Computed values

## Ba₂CuO₂Cl [P6₃mc]
r²SCAN+rVV10 results
E_f: -2.35 eV atom⁻¹

## Mn₂InAsTe [I4mm]
DFT-r2SCAN results
calculated direct gap E_g^dir: 0.93 eV

## OsInGa2 [P42nm]
DFT-r2SCAN results
magnetic moment: 0.00 Bohr magnetons per atom

## MnAlVO₄ [Imma]
r²SCAN+U results
magnetic moment: 0.00 Bohr magnetons per atom

## Li₂Pd [Fm3̄m]
DFT-r2SCAN results
magnetic moment: 0.00 Bohr magnetons per atom

## LiYGa [P6̄2m]
DFT-PBE results
ρ_calc: 4.27 g/cm3
decomposition energy (negative if stable): 21 meV/atom
cohesive energy per atom: 3.23 eV atom⁻¹
N(E_F): 0.87 per eV per atom

## Li₃MnNH₂ [P4/nmm]
r²SCAN+rVV10 results
magnetic moment: 0.00 Bohr magnetons per atom

## Ra₂AcBiO₆ [R3̄]
DFT-PBEsol results
magnetic moment: 0.00 Bohr magnetons per atom